Calculated properties

| Compound | Theory | Nearest surface Al distance from adsorbate Rh [Å] | Shortest Rh_ads–Rh_surf distance [Å] | Nearest surface Al distance from adsorbate C [Å] | Nearest surface Rh distance from adsorbate C [Å] | Longest rhodium-carbon bond length in the adsorbate [Å] | Longest intra-adsorbate C-C bond length [Å] |
|---|---|---|---|---|---|---|---|
| Rh(cyclo[CCHCHCHCH])(C2H4)2 adsorbed on Al/Rh-terminated RhAl(110) | rev-vdW-DF2 | 2.43 | 2.86 | 2.14 | 2.38 | 2.26 | 1.45 |